Compound; Space group; Case; Method; Result; experimental value
ordered In0.5Al0.5P0.5As0.5; Pmm2; lattice fixed to that of InGaPAs; HSE06+SOC; calculated energy gap 1.73 eV; -
ordered Cd0.75Hg0.25Se0.5Te0.5; Pmm2; -; MACE-MPA-0 (machine-learned potential); compression modulus 36 GPa; -
WS2; -; sheet, +1.6% biaxial strain in its plane; r²SCAN; calculated energy gap 1.49 eV; -
YCa; Pm-3m; -; PBE; "elastic tensor component C44 25.20 GPa; Poisson's ratio from the Hill-averaged bulk and shear moduli 0.303"; -
cubic iron disulfide; -; -; r²SCAN; calculated energy gap 0.99 eV; -
bismuth oxytelluride (Bi2O2Te); I4/mmm; lattice fixed to that of Bi2O2Se; MACE-MPA-0 (machine-learned potential); "Voigt–Reuss–Hill shear modulus 42.68 GPa; modulus of elasticity (Hill average) 114.0 GPa; elastic tensor component C11 171.4 GPa; elastic tensor component C12 111.3 GPa; elastic tensor component C13 86.23 GPa; elastic tensor component C33 143.6 GPa"; -
BC2N; Pmm2; -2.25% biaxial strain in the (100) plane; PBE; calculated energy gap 1.76 eV; unstrained BC2N (phase not stated): band gap = 2.1 eV (indirect, high-resolution EELS)
TiGeO4; Cmmm; -; SevenNet-0 (machine-learned potential); lowest zone-centre optic mode frequency (negative when imaginary) 113.2 cm-1; -